Computed values

Crystal & Symmetry & Case & Functional & Volume per atom [A^3/atom] \\
\hline
monoclinic RbLiH₂Br₂Cl₂ & C2 & C2 ordering, 22% unlike pairs & PET-MAD-S 1.6 (machine-learned potential) & 25.4 \\
Mo3Ru3Ga2 & R3m & - & r²SCAN & 14.4 \\
monoclinic Ag₄CuIn₃ & P2/m & - & PBEsol & 18.1 \\
trigonal ordered InP₀.₅As₀.₅ & P3m1 & - & PBEsol+D3 & 26.1 \\
tetragonal MnPd₂PtNi₄ & P4/mmm & - & r²SCAN & 12.8 \\
monoclinic TiWNi₂Si₂ & P2₁/m & pressurized to 7.5 GPa & PET-OMat-S (machine-learned potential) & 12.5 \\
trigonal ZrNbCAs & P3̄m1 & (101̄0) biaxial strain, ε = -1.2% & PBEsol & 14.8 \\
tetragonal NpTe₂ & P4/nmm & - & r²SCAN & 30.5 \\
monoclinic LiMgSc₈Cu₂Zn₄ & P2/m & - & PET-OMat-S (machine-learned potential) & 19.1 \\
CaCu4SbAs & Cmmm & at 3 GPa & MACE-MPA-0 (machine-learned potential) & 16.7 \\
Na2AlH5 & P4/mmm & +1.2% biaxial strain in the (110) plane & AM05 & 12.6 \\
orthorhombic ZrV₂N & Cmmm & - & PBEsol & 13.1 \\